HSE run on V2CrGaO6 (space group R3, No. 146) finished: formation energy = -2.45 eV per atom
r²SCAN+U run on Sc7W3O20 (space group P2/c) finished: formation energy = -3.18 eV per atom
r²SCAN run on Sc2SbSe (space group Pnma, No. 62) finished: formation energy = -1.49 eV per atom
r²SCAN+U run on V8Nb7SiO32 (space group P1, No. 1) finished: formation energy = -2.77 eV per atom
optB86b-vdW run on BSCl (space group P-3m1) finished: formation energy = -0.71 eV per atom
r²SCAN run on Li11(PO4)4 (space group P21/m) finished: formation energy = -2.50 eV per atom
r²SCAN run on ThMg2Ca2Ge3O12 (space group I-42d, No. 122) finished: formation energy = -2.80 eV per atom
r²SCAN+rVV10 run on ZnTeO4 (space group I41md) finished: formation energy = -1.29 eV per atom
r²SCAN run on ReInO4 (space group C2/c, No. 15) finished: formation energy = -1.58 eV per atom
r²SCAN run on Ba2Si5N8 (space group Pmn21, No. 31) finished: formation energy = -1.37 eV per atom
r²SCAN+D4 run on Ta52SiSe26 (space group P4, No. 75) finished: formation energy = -0.50 eV per atom
HSE run on AlBa2NaO4 (space group Pnma, No. 62) finished: formation energy = -2.62 eV per atom
r²SCAN run on UPbO4 (space group Pbcm, No. 57) finished: formation energy = -2.67 eV per atom
r²SCAN run on ZnK2Se2 (space group Ibam, No. 72) finished: formation energy = -1.23 eV per atom
r²SCAN+U run on HfNi15Y16O56 (space group R-3m, No. 166) finished: formation energy = -2.32 eV per atom
r²SCAN+rVV10 run on α-SnSe, without spin polarization finished: formation energy = -0.48 eV per atom [experiment: SnSe (Pnma): formation enthalpy = -88.7 kJ/mol, or -0.46 eV/atom (298.15 K)]